DFT results

crystal; symmetry; case; theory; remark; result
cyclic CCCH(O)CHCHCH adsorbed on the Ir(211) surface; -; -; RPBE//rev-vdW-DF2; the same calculation in rev-vdW-DF2 missed its lab check; energy of formation from H2O(g), CH4(g) and H2(g) 8.66 eV
interstitial B at the Σ7 (321)[-111] symmetric tilt grain boundary in CsCl-type NiAl; -; 1.09 solute atoms per nm²; PBEsol + Landauer transport; "the same calculation in r2SCAN missed its lab check on pure metals' clean boundaries; may not be converged"; "excess specific resistance relative to the clean boundary 0.051 fΩ m²; resistance-area product 0.761 fΩ m²; mean reflection coefficient for electrons 44.4 %; G/A (Landauer) 0.5831 ×10¹⁵ S/m²"
pristine Ru(0001); -; "reaction Ru(dmbd)(CO)3 → C9H9O3Ru* + H* (by C-H scission; Ru(dmbd)(CO)3 = tricarbonyl(2,3-dimethylbutadiene)ruthenium) at a full inhibitor layer of pyridine (bound by pyridine → pyridine*; 2.5 per nm²), 1.57 nm² cell"; r2SCAN+rVV10; -; "q_Bader of the reacting Ru atom at the transition state 0.12 e; q_Bader of the reacting C atom at the transition state -0.29 e; q_Bader of the reacting H atom at the transition state -0.03 e"
atomic Ni adsorbed on the Si-terminated (101) facet of NiSi (structure type MnP); -; top atoms shifted to the lowest form found in the cut's own cell; PBEsol + transition-state theory with r2SCAN vibrations; "the same calculation in r2SCAN missed its lab check on pure metals' adatoms; may depend on the cell's size; this form of the face wouldn't be stable in equilibrium"; log10 of the defect diffusivity along [010] in cm²/s at 300 °C -8.5
tetragonal (P42/nmc) ZrO2 with Te on 6.25% of the cation sites; -; stress-free, one quasi-random Zr30Te2O64 cell; r2SCAN+rVV10; this method missed its lab check; "one third of the trace of the static dielectric tensor at fixed strain 55.2; smallest eigenvalue of the static εr tensor at zero strain change 19.9; intermediate principal value of the clamped static dielectric tensor 67.0; largest principal low-frequency dielectric constant, clamped (fixed strain) 78.8"
amorphous In-Zn-O with In:Zn = 1:1; -; "O atom (neighbours Zn at 1.97 Å (which has 3 O), Zn at 1.99 Å (4 O), Zn at 2.00 Å (4 O), In at 2.34 Å (5 O); 2.97 Å from the defect) at an O vacancy (charge +1; the missing O was bonded to 1 In and 2 Zn; nearest metals Zn at 1.7 Å, Zn at 1.9 Å, In at 2.1 Å, Zn at 3.4 Å and Zn at 3.5 Å)"; HSE06 on r2SCAN geometries; "a learned potential made the glass; this form is never the stable one in HSE06"; "Ns↑ − Ns↓ in the atom's PAW sphere 0.002 electrons; p-orbital spin population in the atom's PAW sphere 0.039 electrons"
Ta; Im-3m; interstitial Cl, most stable site, Cl next to 6 Ta, Cl taken from Cl2 gas; r2SCAN+rVV10 on rescaled r2SCAN geometries; not checked against measurements; "E_sol (no ZPE) 1.28 eV; energy of dissolution (r2SCAN ZPVE included) 1.34 eV"
pristine W(110); -; "reaction [C5H14NSi]* + HfCp2Me2 → Me* + [C5H14NSi]Hf(C5H5)2Me* (HfCp2Me2 = bis(cyclopentadienyl)dimethylhafnium) at a full inhibitor layer of (dimethylamino)trimethylsilane (bound by SiMe3(NMe2) → SiC5H14N* + ½ H2; 2.0 per nm²), 1.48 nm² cell"; rev-vdW-DF2//r2SCAN+rVV10; "not checked against measurements; other bonds change too"; ΔE, separated reactants → adsorbed products 0.11 eV